DFT results

We ran r2SCAN on ordered Cd0.375Hg0.125Zn0.5S (Pm) and found that its calculated width of the largest electronic gap close to EF is 1.431 eV and its calculated energy separation between the highest filled and lowest empty states is 1.431 eV.
When an I-for-Se substitution (site 1 of 4) in Sb3GaSe6 (Cmc21) (1 in 24) is calculated with vdW-DF-cx, the calculated width of the largest electronic gap close to EF is 0.371 eV and the calculated energy separation between the highest filled and lowest empty states is 0.000 eV.
We ran HSE06 on a neutral O vacancy (2-fold site) in Sr3Ta2O8 (R-3m) (52-atom cell) (remark: doubtful) and found that its calculated width of the largest electronic gap close to EF is 2.963 eV.
We ran HSE06 on a neutral Li vacancy in LiGaMn2O6 (R3) (40-atom cell) and found that its calculated width of the largest electronic gap close to EF is 1.630 eV, its calculated energy separation between the highest filled and lowest empty states is 0.000 eV, its total spin moment per cell is 23 μB and its largest local spin magnetic moment μ_spin is 3.014 μB.
When a Hg-for-Al substitution (site 1 of 2) in In5Al2Sb7 (Cm) (1 in 6) is calculated with HSE06, the calculated width of the largest electronic gap close to EF is 0.548 eV and the calculated energy separation between the highest filled and lowest empty states is 0.000 eV.
We ran HSE06 on a Pb-for-Ga substitution (site 2 of 2) in ordered In0.6Ga0.4P0.8As0.2 (Cm) (1 in 6) and found that its calculated width of the largest electronic gap close to EF is 0.856 eV and its calculated energy separation between the highest filled and lowest empty states is 0.000 eV.
We ran rMS-RPBEl on Sb substituting for Ge in Sr3GeO (Pnma) (12.5% Sb) and found that its calculated width of the largest electronic gap close to EF is 0.427 eV and its calculated energy separation between the highest filled and lowest empty states is 0.000 eV.
We ran rMS-RPBEl on AgCdAlTe3 (Cm) and found that its calculated width of the largest electronic gap close to EF is 0.711 eV and its calculated energy separation between the highest filled and lowest empty states is 0.711 eV.
We ran vdW-DF-cx on a neutral Se-on-Te antisite defect (site 2 of 3) in HgZn5Se3Te3 (Cm) (36-atom cell) and found that its calculated width of the largest electronic gap close to EF is 0.686 eV and its calculated energy separation between the highest filled and lowest empty states is 0.686 eV.
When an As-for-Al substitution in 2H-CuAlO2 (P63/mmc) (1 in 8) is calculated with LDA, the calculated width of the largest electronic gap close to EF is 1.222 eV and the calculated energy separation between the highest filled and lowest empty states is 1.222 eV.
When a neutral Ga vacancy in In2GaSe3 (C2/m) (36-atom cell) is calculated with HSE03, the calculated width of the largest electronic gap close to EF is 0.756 eV, the calculated energy separation between the highest filled and lowest empty states is 0.602 eV, the total spin moment per cell is 1 μB and the largest local spin magnetic moment μ_spin is 0.489 μB.
When a neutral O vacancy (site 1 of 3) in SrZrGeO5 (C2/c) (32-atom cell) is calculated with CAM-B3LYP, the calculated width of the largest electronic gap close to EF is 4.966 eV and the calculated energy separation between the highest filled and lowest empty states is 3.839 eV.
When ordered CdS0.25Se0.75 (Amm2) is calculated with HSE06, the calculated width of the largest electronic gap close to EF is 1.575 eV and the calculated energy separation between the highest filled and lowest empty states is 1.575 eV.
When Bi substituting for Sn in Mg2SnSiP4 (I-4) (1 in 8) is calculated with LC-ωPBE (remark: doubtful), the calculated width of the largest electronic gap close to EF is 4.513 eV.
When MgHg2ZnTe4 (R3m) is calculated with r2SCAN+D3(BJ)-ATM, the calculated width of the largest electronic gap close to EF is 0.372 eV and the calculated energy separation between the highest filled and lowest empty states is 0.372 eV.
When a Nb-for-Si substitution (site 2 of 4) in SiO2 (P1) (12.5% Nb) is calculated with HSE06, the calculated width of the largest electronic gap close to EF is 4.037 eV, the calculated energy separation between the highest filled and lowest empty states is 2.693 eV and the total spin moment per cell is 1 μB. In experiments on undoped SiO2 (phase not stated), the band gap is 9.0 eV (300 K).
We ran HSE06 on S substituting for P (site 1 of 3) in Ga2Al3P5 (I-4m2) (1 in 25) and found that its calculated width of the largest electronic gap close to EF is 2.253 eV and its calculated energy separation between the highest filled and lowest empty states is 0.000 eV.
When a Rh-for-Mg substitution in wurtzite MgSe (P63mc) (1 in 24) is calculated with r2SCAN, the calculated width of the largest electronic gap close to EF is 1.434 eV and the calculated energy separation between the highest filled and lowest empty states is 1.434 eV. Experiment gives undoped MgSe (zinc blende, F-43m) a band gap of 4.05 eV (300 K).
We ran HSE06 on Mg5PbGe6O18 (P1) (close pair) and found that its calculated width of the largest electronic gap close to EF is 3.511 eV and its calculated energy separation between the highest filled and lowest empty states is 3.511 eV.
When NaBa3RuO6 (R-3c) is calculated with DD-RSH-CAM (remark: not the ground state), the calculated width of the largest electronic gap close to EF is 3.975 eV, the calculated energy separation between the highest filled and lowest empty states is 3.975 eV and the largest local spin magnetic moment μ_spin is 2.049 μB.
We ran r2SCAN on a neutral Cs interstitial in Cs4AuBr3 (Cmmm) (32-atom cell) and found that its calculated width of the largest electronic gap close to EF is 3.324 eV and its calculated energy separation between the highest filled and lowest empty states is 0.108 eV.
We ran DSH on a N-for-O substitution (site 3 of 4) in ordered Mg0.75Cd0.125Zn0.125O (C2/m) (12.5% N) (remark: doubtful) and found that its calculated width of the largest electronic gap close to EF is 1.528 eV.
When a vanadium-for-Si substitution in wurtzite-derived BeSiN2 (1 in 8) is calculated with r2SCAN (remark: doubtful), the calculated width of the largest electronic gap close to EF is 2.229 eV.
When In substituting for Cd in Rb2CaCdF6 (Fm-3m) (1 in 4) is calculated with DD-RSH-CAM, the calculated width of the largest electronic gap close to EF is 7.001 eV, the calculated energy separation between the highest filled and lowest empty states is 3.351 eV, the total spin moment per cell is 1 μB and the largest local spin magnetic moment μ_spin is 0.293 μB.